## molybdenum diselenide, neutral $\mathrm{V_{Se}}$ defect in a sheet, 36-atom host supercell
GGA-PBEsol results
calculated widest DOS gap near the Fermi level E$_F$: 1.061 eV
calculated energy gap between occupied and unoccupied states: 1.061 eV

## ordered Ga$_{0.5}$Al$_{0.5}$Sb$_{0.875}$As$_{0.125}$ (R3m)
GGA-PBEsol results
cell volume per atom: 28.1 Å3/atom